First-principles data

Within r²SCAN+rVV10, the reaction BH3(g) → BH2* + H* (dissociative adsorption) at the two atoms of one dimer (bare Si and bare Si) on clean Si0.5Ge0.5(001)-(2×1) surface, pseudomorphically strained to Si (−2.0% strain) (surface cell area 2.36 nm²) (remark: one random arrangement of the alloy) is found to have a d_B-Si (new bond, final state) of 1.94 Å and a d_H-Si (new bond, final state) of 1.50 Å.
The reaction B2H6(g) → BH3* + BH3(g) (dissociative adsorption) at the two atoms of one dimer (bare Si and bare Si) on Si(001)-2×1 with H background coverage around the reaction site and one Ga atom just beneath that site (surface cell area 2.36 nm²) was studied in r²SCAN+rVV10, where its d_B-Si (new bond, final state) equals 2.10 Å.
The reaction B(CH3)3(g) → B(CH3)2* + CH3* (dissociative adsorption) at two neighbouring top atoms (bare Si and bare Si) on otherwise H-terminated 4H-SiC(0001) (surface cell area 0.98 nm²) was studied in r²SCAN+rVV10, where its d_B-Si (new bond, final state) equals 2.10 Å and its d_C-Si (new bond, final state) equals 1.88 Å.
The reaction BCl3(g) → BCl2* + Cl* (dissociative adsorption) at two neighbouring top atoms (bare Si and bare Si) on otherwise H-terminated Si(111) (surface cell area 1.15 nm²) was studied in r²SCAN+rVV10, where its d_B-Si (new bond, final state) equals 2.02 Å and its d_Cl-Si (new bond, final state) equals 2.09 Å.